DFT results

Compound  System  Method  Remark  Result
gas-phase reaction AlH2(iBu) → AlH2 + iBu  -  r2SCAN-D4//PBE0-D3(BJ)  not checked against measurements  bond dissociation energy at 298 K (as an enthalpy) 297.1 kJ mol⁻¹
amorphous InGaZnO4 of low density (4.75 g/cm³)  Zn atom (neighbours O at 1.89, 1.91, 2.04 and 2.12 Å; nearest metal Ga at 3.05 Å; 2.32 Å from the defect) at interstitial H (charge +1; as a hydroxyl; nearest metals Zn at 2.3 Å, Zn at 2.4 Å, In at 2.6 Å, Zn at 2.7 Å and Ga at 2.9 Å)  HSE06 ΔSCF on r2SCAN geometries  not checked against measurements; a learned potential made the glass; without the cell's charged background, about 0.2 eV higher per unit of positive charge  ΔBE(Zn 2p) relative to the Zn mean in the defect-free film 0.15 eV
gaseous LaMe(OH)  name: hydroxo(methyl)lanthanum  ωB97M-V//ωB97X-D3(BJ)  not checked against measurements  adiabatic electron affinity (AEA) 0.68 eV
TiN(111), with a full layer of O in the places of the next N, and H on one O in three, carrying the product of O-H* + RuO4 → O* and (RuO4·H)*  reaction RuO3(OH)* + H2 → RuHO2(OH)2*, slab cell with a surface area of 0.93 nm²  r2SCAN+rVV10  the reference surface relaxed to a lower form  H–O separation at the saddle point for the bond that forms 1.46 Å; Ru–H separation at the saddle point for the bond that forms 1.71 Å; interatomic H–H distance at the TS for a bond that breaks 0.97 Å; lower bound on the imaginary frequency along the reaction coordinate at the transition state 921 cm⁻¹